Simulation summary

tetragonal Y12ZrIn3 in P4/mmm by r²SCAN -> elastic constant (C11) 77.2 GPa, elastic constant (C12) 32.3 GPa, elastic constant (C13) 33.6 GPa, elastic constant (C33) 79.5 GPa, elastic constant (C44) 34.8 GPa, elastic constant (C66) 33.8 GPa
Ba4Ir3NbO12 in R-3m by r²SCAN -> elastic constant (C11) 228 GPa, elastic constant (C12) 90.0 GPa, elastic constant (C13) 102 GPa, elastic constant (C33) 279 GPa, elastic constant (C44) 37.7 GPa, elastic constant (C14) 1.1 GPa
Nb3VB7 in Cmcm by r²SCAN -> elastic constant (C44) 212 GPa, elastic constant (C55) 249 GPa, elastic constant (C66) 240 GPa
monoclinic Sr2Rh2Ga in C2/c by r²SCAN -> elastic constant (C46) 5.2 GPa
HfMoN in P4/nmm by r²SCAN -> elastic constant (C11) 516 GPa, elastic constant (C12) 137 GPa, elastic constant (C13) 161 GPa, elastic constant (C33) 468 GPa, elastic constant (C44) 127 GPa, elastic constant (C66) 196 GPa
hexagonal Cr4GeAsN2 in P-6m2 by r²SCAN -> elastic constant (C11) 276 GPa, elastic constant (C12) 104 GPa, elastic constant (C13) 95.7 GPa, elastic constant (C33) 277 GPa, elastic constant (C44) 96.2 GPa
tetragonal Ti3S in P4_2/n by r²SCAN -> elastic constant (C16) -5.5 GPa
monoclinic Ba2Pd2In3 in C2/m by r²SCAN -> elastic constant (C44) 38.0 GPa, elastic constant (C55) 20.2 GPa, elastic constant (C66) 13.8 GPa, elastic constant (C15) -2.4 GPa, elastic constant (C25) 1.4 GPa, elastic constant (C35) 11.4 GPa
tetragonal MgCdSe2 in I-42d by r2SCAN+rVV10 -> elastic constant (C11) 63.4 GPa, elastic constant (C12) 46.3 GPa, elastic constant (C13) 46.3 GPa, elastic constant (C33) 64.3 GPa, elastic constant (C44) 23.3 GPa, elastic constant (C66) 23.4 GPa
orthorhombic NbIr5 in Cmmm by r²SCAN -> elastic constant (C11) 561 GPa, elastic constant (C12) 244 GPa, elastic constant (C13) 235 GPa, elastic constant (C22) 554 GPa, elastic constant (C23) 228 GPa, elastic constant (C33) 563 GPa
CuSeO4·5H2O in P-1 by r2SCAN+rVV10 -> elastic constant (C45) -0.4 GPa, elastic constant (C46) -3.9 GPa, elastic constant (C56) 1.6 GPa
triclinic C17H15NO4 in P1 by r2SCAN+rVV10 -> elastic constant (C11) 18.3 GPa, elastic constant (C12) 9.3 GPa, elastic constant (C13) 11.7 GPa, elastic constant (C22) 25.0 GPa, elastic constant (C23) 13.1 GPa, elastic constant (C33) 16.3 GPa
monoclinic BaAsSe3 in P2_1/c by r2SCAN+rVV10 -> elastic constant (C44) 19.8 GPa, elastic constant (C55) 18.9 GPa, elastic constant (C66) 10.9 GPa, elastic constant (C15) -4.3 GPa, elastic constant (C25) 0.9 GPa, elastic constant (C35) 1.4 GPa
NaCl-type NpTe by r2SCAN+rVV10 -> elastic constant (C11) 180 GPa, elastic constant (C12) 4.5 GPa, elastic constant (C44) 12.9 GPa
C10H5F5Fe in P21/m by r2SCAN+rVV10 (remark: elastically unstable) -> elastic constant (C44) 5.4 GPa, elastic constant (C55) 3.5 GPa, elastic constant (C66) -2.1 GPa, elastic constant (C15) 1.0 GPa, elastic constant (C25) -2.0 GPa, elastic constant (C35) -0.1 GPa
orthorhombic MgHf3N in Cmcm by r²SCAN -> elastic constant (C44) 85.6 GPa, elastic constant (C55) 74.9 GPa, elastic constant (C66) 83.5 GPa
rhombohedral La5BiSb4 in R-3m by r2SCAN+rVV10 -> elastic constant (C11) 97.6 GPa, elastic constant (C12) 28.8 GPa, elastic constant (C13) 42.4 GPa, elastic constant (C33) 84.3 GPa, elastic constant (C44) 47.8 GPa, elastic constant (C14) 19.0 GPa
tetragonal Mg5Ni4Cu in P4/mmm by r²SCAN -> elastic constant (C11) 120 GPa, elastic constant (C12) 70.8 GPa, elastic constant (C13) 81.2 GPa, elastic constant (C33) 121 GPa, elastic constant (C44) 80.1 GPa, elastic constant (C66) 70.6 GPa
orthorhombic Y3GaSi3 in Imm2 by r²SCAN -> elastic constant (C44) 61.4 GPa, elastic constant (C55) 62.8 GPa, elastic constant (C66) 90.1 GPa
RhAsP in P21/c by r²SCAN -> elastic constant (C46) -26.3 GPa
hexagonal CsCrF4 in P-62m by r2SCAN+U -> elastic constant (C11) 50.8 GPa, elastic constant (C12) 17.1 GPa, elastic constant (C13) 16.6 GPa, elastic constant (C33) 162 GPa, elastic constant (C44) 16.7 GPa
monoclinic KBaB5O9 in P2_1/c by r²SCAN -> elastic constant (C46) 1.7 GPa
orthorhombic Sr3Pt2Au in Cmmm by r²SCAN -> elastic constant (C11) 85.4 GPa, elastic constant (C12) 39.4 GPa, elastic constant (C13) 35.7 GPa, elastic constant (C22) 88.0 GPa, elastic constant (C23) 37.6 GPa, elastic constant (C33) 91.3 GPa
orthorhombic Ru4Al3P in Pmmm by r²SCAN -> elastic constant (C11) 435 GPa, elastic constant (C12) 131 GPa, elastic constant (C13) 142 GPa, elastic constant (C22) 388 GPa, elastic constant (C23) 158 GPa, elastic constant (C33) 397 GPa
triclinic CuTi5S10 in P-1 by r²SCAN -> elastic constant (C44) 40.5 GPa, elastic constant (C55) 50.1 GPa, elastic constant (C66) 29.1 GPa, elastic constant (C14) 6.9 GPa, elastic constant (C15) -3.0 GPa, elastic constant (C16) 4.9 GPa
triclinic Rb2Sb4S7 in P-1 by r2SCAN+rVV10 -> elastic constant (C24) -5.0 GPa, elastic constant (C25) 1.3 GPa, elastic constant (C26) 5.2 GPa, elastic constant (C34) -3.0 GPa, elastic constant (C35) 2.0 GPa, elastic constant (C36) -3.5 GPa
rhombohedral CoRuF6 in R-3 by r2SCAN+U -> elastic constant (C15) 1.9 GPa
monoclinic SrCaSb2As2 in Pm by r2SCAN+rVV10 -> elastic constant (C11) 88.1 GPa, elastic constant (C12) 38.6 GPa, elastic constant (C13) 26.7 GPa, elastic constant (C22) 92.1 GPa, elastic constant (C23) 11.3 GPa, elastic constant (C33) 71.2 GPa
MgPt2AuO6 in Cmmm by r²SCAN -> elastic constant (C44) 17.1 GPa, elastic constant (C55) 60.5 GPa, elastic constant (C66) 87.5 GPa
tetragonal Sr2MnRh3As4 in P-4m2 by r²SCAN -> elastic constant (C11) 152 GPa, elastic constant (C12) 62.0 GPa, elastic constant (C13) 83.7 GPa, elastic constant (C33) 142 GPa, elastic constant (C44) 49.3 GPa, elastic constant (C66) 25.8 GPa
Ti3TaMn8 in P3m1 by r²SCAN -> elastic constant (C11) 232 GPa, elastic constant (C12) 15.8 GPa, elastic constant (C13) 22.7 GPa, elastic constant (C33) 247 GPa, elastic constant (C44) 94.3 GPa, elastic constant (C14) -0.3 GPa
V3WMn4 in Pmmm by r²SCAN -> elastic constant (C11) 209 GPa, elastic constant (C12) 58.1 GPa, elastic constant (C13) 54.5 GPa, elastic constant (C22) 215 GPa, elastic constant (C23) 38.5 GPa, elastic constant (C33) 211 GPa